First-principles data

At the LDA level, A15 Mo3Sn (Pm-3n) (-1% biaxial strain in the (001) plane) shows a N(E) within ~0.2 eV of E$_{F}$ of 0.604 states/eV per atom. At the HSE06 level, Au$_{5}$Mo (Cmmm, orthorhombic) (remark: not the ground state) shows a N(E) within ~0.2 eV of E$_{F}$ of 0.324 states/eV per atom, a near-E$_{F}$ spin polarization of -13.86 % and a largest local magnetic moment (spin contribution) of 2.987 μ_B. According to LDA, V5Cr (P4/mmm) has a N(E) within ~0.2 eV of E$_{F}$ of 1.527 states/eV per atom. At the LDA (VWN) level, Al$_{6}$TiLu (P-6m2, hexagonal) shows a N(E) within ~0.2 eV of E$_{F}$ of 0.537 states/eV per atom.